We ran r2SCAN on MnSi4 [Im-3m] and found that its density of states N(E) averaged over approximately EF ± 0.2 eV is 0.425 states/eV per atom, its spin polarization near the Fermi level is -14.54 % and its largest atomic spin magnetic moment is 1.709 μB.
We ran r2SCAN+D3(BJ)-ATM+SOC on Mo6B3C [Amm2] (-1.5% biaxial strain in the (001) plane) and found that its density of states N(E) averaged over approximately EF ± 0.2 eV is 0.481 states/eV per atom, its strain-induced change in total energy is 6.286 meV atom⁻¹ and its average of the two in-plane principal stresses (tension taken as positive) is -5.841 GPa.
When GaSiSr [Pmmm] is calculated with HSE06, the density of states N(E) averaged over approximately EF ± 0.2 eV is 0.305 states/eV per atom, the Voigt–Reuss–Hill shear modulus is 45.42 GPa, the E_VRH is 107.5 GPa, the polycrystalline Poisson's ratio ν (Hill average) is 0.183, the polycrystalline longitudinal sound velocity is 5.237 km s⁻¹ and the polycrystalline transverse sound velocity is 3.261 km s⁻¹.
We ran r2SCAN+SOC on N3YZr2 [I4/mmm] and found that its density of states N(E) averaged over approximately EF ± 0.2 eV is 0.260 states/eV per atom.
When ordered Sr0.25Ca0.75Ge [Cm] (ε_[100] = +2%, uniaxial) is calculated with HSE12s, the density of states N(E) averaged over approximately EF ± 0.2 eV is 0.322 states/eV per atom, the strain-induced change in total energy is 2.325 meV atom⁻¹ and the σ_uniaxial (tensile > 0) is 1.505 GPa.
When Lu4S [R-3m] is calculated with PBEsol, the density of states N(E) averaged over approximately EF ± 0.2 eV is 1.059 states/eV per atom, the Voigt–Reuss–Hill shear modulus is 30.57 GPa, the E_VRH is 77.74 GPa, the elastic stiffness coefficient c11 is 102.0 GPa, the elastic stiffness coefficient c12 is 40.30 GPa and the elastic stiffness coefficient c13 is 23.54 GPa.
When D019 Fe3Ga (ε_[0001] = +0.8%, uniaxial) is calculated with r2SCAN+SOC, the density of states N(E) averaged over approximately EF ± 0.2 eV is 0.535 states/eV per atom, the largest atomic spin magnetic moment is 2.502 μB and the maximum absolute local orbital moment is 0.044 μB. Measurements on unstrained Fe3Ga (Fm-3m) find an ordered moment of 1.5 μB (for Fe, 298 K, site A).
When NiRh2 [Immm] is calculated with PBEsol, the density of states N(E) averaged over approximately EF ± 0.2 eV is 1.695 states/eV per atom, the mean carrier speed at the Fermi energy is 2.710 10⁵ m/s, the Voigt–Reuss–Hill shear modulus is 131.9 GPa, the E_VRH is 341.1 GPa, the free-carrier plasma energy averaged over all directions is 6.042 eV and the orientationally averaged ρλ figure of merit is 4.904 10⁻¹⁶ Ω m².
When AlRuTa [Cmcm] is calculated with HISS, the density of states N(E) averaged over approximately EF ± 0.2 eV is 0.232 states/eV per atom.
When AgAl4Ni2Rh [P4/mmm] is calculated with LDA, the density of states N(E) averaged over approximately EF ± 0.2 eV is 0.438 states/eV per atom.
When GaNiTi [P-62m] (ε_biax = +1% in the (10-10) plane, all other strains zero) is calculated with r2SCAN, the density of states N(E) averaged over approximately EF ± 0.2 eV is 0.594 states/eV per atom, the strain-induced change in total energy is 3.099 meV atom⁻¹ and the average of the two in-plane principal stresses (tension taken as positive) is 3.458 GPa.
We ran HSE06 on AuTa2 [Fmmm] (with the lattice vectors of Ta2Pd) and found that its density of states N(E) averaged over approximately EF ± 0.2 eV is 0.530 states/eV per atom and its mean carrier speed at the Fermi energy is 5.976 10⁵ m/s.
When α-Ti [P63/mmc] (+3% shear strain between [11-20] and [1-100]) is calculated with LDA, the density of states N(E) averaged over approximately EF ± 0.2 eV is 1.160 states/eV per atom, the mean carrier speed at the Fermi energy is 2.684 10⁵ m/s, the strain-induced change in total energy is 1.930 meV atom⁻¹ and the shearing stress (τ) is 0.935 GPa.
When Ag2Lu [I4/mmm] is calculated with HSE06, the density of states N(E) averaged over approximately EF ± 0.2 eV is 0.317 states/eV per atom and the mean carrier speed at the Fermi energy is 7.293 10⁵ m/s.
When GaGeSi2 [R3m] is calculated with r2SCAN, the density of states N(E) averaged over approximately EF ± 0.2 eV is 0.361 states/eV per atom, the mean carrier speed at the Fermi energy is 10.87 10⁵ m/s, the free-carrier plasma energy averaged over all directions is 9.055 eV, the ab-plane unscreened plasma frequency is 7.643 eV, the intraband plasma energy for polarisation parallel to the c axis is 11.36 eV and the orientationally averaged ρλ figure of merit is 7.766 10⁻¹⁶ Ω m².
When HgLaSiZn2 [I4mm] is calculated with r2SCAN, the density of states N(E) averaged over approximately EF ± 0.2 eV is 0.239 states/eV per atom.
When IrN2RhSr2 [Pmmm] is calculated with SCAN+rVV10, the density of states N(E) averaged over approximately EF ± 0.2 eV is 0.323 states/eV per atom.
When CuNb3 [Cmmm] is calculated with LDA, the density of states N(E) averaged over approximately EF ± 0.2 eV is 0.730 states/eV per atom and the mean carrier speed at the Fermi energy is 4.576 10⁵ m/s.
When Ta2MnRu [Fm-3m] is calculated with LDA, the density of states N(E) averaged over approximately EF ± 0.2 eV is 0.982 states/eV per atom and the mean carrier speed at the Fermi energy is 3.062 10⁵ m/s.
When CGe2PbSi2 [P3m1] (+3% (11-20) biaxial strain) is calculated with r2SCAN+rVV10, the density of states N(E) averaged over approximately EF ± 0.2 eV is 0.060 states/eV per atom, the strain-induced change in total energy is 20.51 meV atom⁻¹ and the average of the two in-plane principal stresses (tension taken as positive) is 5.189 GPa.
We ran r2SCAN on Ag5Sr [F-43m] and found that its density of states N(E) averaged over approximately EF ± 0.2 eV is 0.463 states/eV per atom, its free-carrier plasma energy averaged over all directions is 4.940 eV and its orientationally averaged ρλ figure of merit is 15.76 10⁻¹⁶ Ω m².
When Ge2Ir2MgY [P-3m1] is calculated with PBEsol, the density of states N(E) averaged over approximately EF ± 0.2 eV is 0.426 states/eV per atom, the Voigt–Reuss–Hill shear modulus is 56.37 GPa, the E_VRH is 147.3 GPa, the elastic stiffness coefficient c11 is 252.2 GPa, the elastic stiffness coefficient c12 is 107.1 GPa and the elastic stiffness coefficient c13 is 71.66 GPa.
We ran r2SCAN on AlCdY4Zn2 [R-3m] and found that its density of states N(E) averaged over approximately EF ± 0.2 eV is 0.742 states/eV per atom.
We ran r2SCAN on GeIrSiTi [Cmmm] (with the lattice vectors of RuIrGeSi) and found that its density of states N(E) averaged over approximately EF ± 0.2 eV is 0.657 states/eV per atom.